First-principles data

When near-interfacial V_O in an amorphous La<sub>2</sub>O<sub>3</sub>/SiO<sub>2</sub> bilayer, both layers amorphous (4-coordinated site (all La) in amorphous La<sub>2</sub>O<sub>3</sub>, 1.8 Å away from interface 1) is calculated with HISS (remark: one site in one model; a metastable level in HSE06; the glass itself may hold the carrier; the defect moves or rebonds away from this site; a nearby site is lower; a lower state of another sort isn't counted; not converged with the cell's size; a lower structure may be missing; the same calculation in HSE06 missed its lab check), the transition level above valence band of amorphous La2O3 (+2/+1) is 5.04 eV.
We ran HISS on O vacancy with 2 added H atoms near the amorphous La<sub>2</sub>O<sub>3</sub>/amorphous HfO<sub>2</sub> interface (d<sub>int</sub> = 0.5 Å (in a-HfO<sub>2</sub>, from interface #1)) (remark: one site in one model; the glass itself may hold the carrier; the same calculation in HSE06 missed its lab check) and found that its transition level above valence band of amorphous La2O3 (0/-2) is 4.87 eV.